When SrMg2BiSb in Cmcm is calculated with r2SCAN+rVV10 (remark: doubtful: it includes the strain energy of another functional's geometry), the ΔE_mix vs. I4/mmm SrMg2Bi2 and I4/mmm SrMg2Sb2 is 0.937 meV atom⁻¹.